DFT results

PBEsol on HSE06 geometries run on diamond cubic Si [Fd-3m], Ge on Si's site next to a vacancy of Si, charge -1, spin 3/2, about C3v symmetry, nucleus: Ge with 3 Si at 2.44 Å, part of the defect, 3.43 Å from the atom with the most spin (remark: the ground state is unsure) finished: net spin on the atom (in its Voronoi cell) = 0.242 electrons
DD-PBE0 on HSE06 geometries run on 4H-SiC [P63mc, No. 186], F–vacancy complex (F_C–V_Si), 4H polytype, charge +2, spin 3/2, on the hexagonal site of Si and the quasi-cubic site of C, about Cs symmetry, nucleus: Si with 4 C at 1.84 to 1.89 Å, 1.84 Å from the atom with the most spin, mean of 4 alike (remark: a state with opposed spins is lower; not HSE06's ground state) finished: net spin on the atom (in its Voronoi cell) = 0.013 electrons
DD-PBE0 on HSE06 geometries run on α-quartz SiO2 [P3221], Al on Si's site next to interstitial F, charge -1, spin 1/2, about C1 symmetry, nucleus: Si with 4 O at 1.59 to 1.62 Å, 3.14 Å from the atom with the most spin finished: net spin on the atom (in its Voronoi cell) = -0.001 electrons
HSE06 run on m-HfO2, interstitial Mo (Mo_i), charge -3, spin 1/2, about C1 symmetry, nucleus: Hf with 7 O at 2.06 to 2.34 Å and 1 Mo at 2.73 Å, 2.73 Å from the atom with the most spin (remark: this charge is never the stable one) finished: net spin on the atom (in its Voronoi cell) = 0.053 electrons, net s spin on the atom (in its PAW sphere) = 0.001 electrons, net p spin on the atom (in its PAW sphere) = 0.002 electrons, net d spin on the atom (in its PAW sphere) = 0.036 electrons
r2SCAN on HSE06 geometries run on β-Si3N4, C–P complex (C_Si–P_Si), charge 0, spin 1/2, about C1 symmetry, nucleus: Si with 4 N at 1.72 to 1.76 Å, 2.73 Å from the atom with the most spin finished: net spin on the atom (in its Voronoi cell) = 0.015 electrons